Calculated properties

intermetallic Li₂AuSn (#216) by the RPA on formation and cohesion (on PBEsol's orbitals) (remark: from white Sn) -> ACFDT-RPA formation energy -0.54 eV atom⁻¹
3R-Nb₂CS₂ by the RPA on formation and cohesion (on PBE's orbitals) -> ACFDT-RPA formation energy -1.00 eV atom⁻¹, RPA atomization energy per atom 6.21 eV atom⁻¹